Simulation summary

Task: estimate the PBEsol on HSE06 geometries result for the Mn$_{\mathrm{La}}$ defect in hexagonal lanthanum oxide (charge +2, spin 1, about C3v symmetry, nucleus: La with 7 O at 2.35 to 2.73 Å, 4.03 Å from the atom with the most spin, mean of 6 alike) (remark: hardly checked against measurements for such a metal; the isotropic part lacks core polarization).
Answer: ¹³⁹La isotropic hyperfine coupling constant 1.50 MHz and b(¹³⁹La) (A∥ = a$_{iso}$ + 2b) -0.25 MHz

Q: What does HSE06 give for the (La$_{\mathrm{Al}}$–La$_{\mathrm{Al}}$) defect complex in corundum (alumina) (charge +1, spin 1/2, about C1 symmetry, nucleus: La with 10 O at 2.15 to 3.01 Å, part of the defect, 4.11 Å from the atom with the most spin) (remark: the isotropic part lacks core polarization)?
A: The ¹³⁹La isotropic hyperfine coupling constant is 42.8 MHz and the b(¹³⁹La) (A∥ = a$_{iso}$ + 2b) is 52.6 MHz.